Calculated properties

When TiTaCN in P4/mmm is calculated with SCAN (remark: doubtful: it includes the strain energy of another functional's geometry), the formation energy per atom is -1.25 eV/atom. When BPS4 in I-4 is calculated with MACE-MPA-0 (machine-learned potential), the formation energy per atom is -0.26 eV/atom. When monoclinic NbMo in P2_1/m is calculated with PET-OMAD-S (machine-learned potential), the formation energy per atom is -0.07 eV/atom. We ran PBE on ZrTa2B6 in R-3m and found that its formation energy per atom is -0.79 eV/atom. When tetragonal PbZnSe2 in P-4m2 is calculated with LDA, the formation energy per atom is -0.36 eV/atom. When TaNbIr6 in Fm-3m is calculated with SCAN, the formation energy per atom is -0.76 eV/atom. We ran PET-MAD-S 1.6 (machine-learned potential) on trigonal AlBPSb in P3m1 and found that its formation energy per atom is -0.15 eV/atom. When tetragonal VZrTiN3 in I4mm is calculated with SevenNet-0 (machine-learned potential), the formation energy per atom is -1.42 eV/atom. We ran PET-MAD-S 1.6 (machine-learned potential) on rhombohedral KScTe2 in R-3m and found that its formation energy per atom is -1.52 eV/atom. When orthorhombic AsAlNP in Pmm2 is calculated with PBEsol, the formation energy per atom is -0.14 eV/atom. When hexagonal ZrWGe2 in P-6m2 is calculated with r2SCAN+rVV10, the formation energy per atom is 0.01 eV/atom. When elpasolite Cs2NaSbCl6 is calculated with PBEsol+D3 (remark: doubtful: it includes the strain energy of another functional's geometry), the formation energy per atom is -1.75 eV/atom. When A15 Mo3Ge is calculated with PET-OMat-S (machine-learned potential), the formation energy per atom is -0.16 eV/atom. Experimentally, it has a formation enthalpy of -21 kJ/mol. We ran rev-vdW-DF2 on NaBiTe2 in R-3m and found that its formation energy per atom is -0.56 eV/atom. We ran r2SCAN on ScLiS2 in P3m1 and found that its formation energy per atom is -2.01 eV/atom. We ran PET-OMat-S (machine-learned potential) on hexagonal YMgGe in P6_3/mmc and found that its formation energy per atom is -0.54 eV/atom.